Computed values

compound, space group, system, functional, remark, principal ⁶⁹Ga hyperfine value (smallest in size) [MHz], principal ⁶⁹Ga hyperfine value (middle in size) [MHz], principal ⁶⁹Ga hyperfine value (largest in size) [MHz]
zinc-blende GaAs, F-43m, "N on As's site next to S on As's site, charge 0, spin 1/2, about Cs symmetry, nucleus: Ga with 4 As at 2.45 to 2.47 Å, 7.57 Å from the atom with the most spin", HSE06, "this charge is never the stable one; probably depends on the cell's size; rough, as it's sensitive to the k-mesh; the isotropic part lacks core polarization", 87.9, 89.0, 94.1
HfZrO4, Pc, "Al on Zr's site next to Ga on Hf's site, polar orthorhombic phase, Hf and Zr in alternate (001) planes, charge -1, spin 1/2, about C1 symmetry, nucleus: Ga with 5 O at 1.92 to 2.12 Å, part of the defect, 2.31 Å from the atom with the most spin", HSE06, this charge is never the stable one; the isotropic part lacks core polarization, -21.8, -22.2, -22.8
monoclinic zirconia, "P21/c, monoclinic", "N_O–Ga_Zr pair, charge +3, spin 1/2, on the O site with 3 Zr at a mean 2.09 Å, about C1 symmetry, nucleus: Ga with 4 O at 1.86 to 1.97 Å and 1 N at 1.94 Å, part of the defect, 1.94 Å from the atom with the most spin", HSE06, the isotropic part lacks core polarization, 87.2, 87.9, 122
β-Ga2O3, C2/m, "Ca on Ga's site next to Zn on Ga's site, charge -1, spin 1/2, on the Ga site with 4 O at a mean 1.84 Å and the Ga site with 6 O at a mean 2.00 Å, about C1 symmetry, nucleus: Ga with 4 O at 1.83 to 1.87 Å, 3.43 Å from the atom with the most spin", HSE06, the isotropic part lacks core polarization, -14.3, -15.1, -15.6
alpha-alumina, "R-3c, rhombohedral", "La_Al–Ga_Al pair, charge +1, spin 1/2, about C1 symmetry, nucleus: Ga with 5 O at 1.82 to 2.12 Å, part of the defect, 2.36 Å from the atom with the most spin", HSE06, the isotropic part lacks core polarization, -50.3, -52.2, -56.8
GaN (gallium nitride), -, "Pd_Ga, charge 0, spin 3/2, about C3v symmetry, nucleus: Ga with 4 N at 1.93 to 1.95 Å, 3.21 Å from the atom with the most spin, mean of 6 alike", HSE06, the isotropic part lacks core polarization, -7.55, -8.52, -10.0
InGaZnO4 (IGZO), "P2/m, monoclinic", "Zn_Ga–Li_Zn pair, Ga and Zn ordered in rows, charge +1, spin 3/2, about C1 symmetry, nucleus: Ga with 5 O at 1.87 to 2.14 Å, 1.91 Å from the atom with the most spin", HSE06, the isotropic part lacks core polarization, -26.8, -27.4, -28.2
GaP (gallium phosphide), -, "S_P–O_P pair, charge +1, spin 1/2, about Cs symmetry, nucleus: Ga with 2 P at 2.37 Å and 1 S at 2.46 Å, with the most spin", HSE06, this charge is never the stable one; the isotropic part lacks core polarization, 2582, 2583, 2818